Co<sub>2</sub>Fe<sub>2</sub>NiPt (Amm2) (+2.4% biaxial strain in the (010) plane) was studied in DFT (PBEsol), where its near-Fermi-level density of states (DOS, window half-width ≈ 0.2 eV) equals 0.933 states/eV per atom, its spin polarisation near the Fermi level equals -56.52 %, its max. atomic spin moment m<sub>s</sub> equals 2.751 μ_B and its mean biaxial stress (tension positive) equals 5.579 GPa.
CsCuO<sub>2</sub> (Cmcm) (+0.75% biaxial strain in the (001) plane) was studied in TPSS (remark: doubtful), where its directional harmonic mean hole mass ⟨1/m<sub>h</sub>*⟩⁻¹ equals 3.837 m0.
BaPbZr2O6 (Cmmm) was studied in MACE-MPA-0 (machine-learned potential), where its frequency of the lowest Γ-point optical mode (negative values denote imaginary frequencies) equals -101.2 cm^-1.
Within DFT (PBEsol), FeCoPdNi (Pmmm) (-3% uniaxial strain along [010]) is found to have a near-Fermi-level density of states (DOS, window half-width ≈ 0.2 eV) of 0.735 states/eV per atom, a spin polarisation near the Fermi level of -61.31 %, a max. atomic spin moment m<sub>s</sub> of 2.898 μ_B, a strain energy of 4.805 meV per atom and a uniaxial stress (tension positive) of -4.114 GPa.